α-Al<sub>2</sub>O<sub>3</sub> (R-3c), C at the Al position adjacent to La at the Al position (CAl–LaAl), charge -2, spin 1/2, about C1 symmetry, nucleus: Al with 6 O at 1.78 to 2.05 Å, 2.8 Å from the atom with the most spin by PBEsol on HSE06 geometries => ²⁷Al C<sub>Q</sub> -4.58 MHz, net unpaired spin inside the atomic Voronoi polyhedron 0.012 electrons